DFT results

Q: What does GFN1-xTB (tight binding) give for orthorhombic NbWMo2Se8 (Pmm2)?
A: The average volume per atom is 19 Å^3/atom.

Q: What does LDA give for tetragonal ordered In0.5Ga0.5N (I-42d)?
A: The average volume per atom is 13 Å^3/atom.